formula; symmetry; theory; proportion of states on the magnetic ions at the poorer edge of the DMFT band gap, defined as 0 if the gap is absent or set by a broad band [%]
hexagonal Fe₆Si₂B; P6̄2m; PBEsol+DMFT at 600 K with a fixed double counting; 0.00
tetragonal Sr₄Nb₃O₁₀; I4/mmm; PBEsol+DMFT at 600 K; 0.00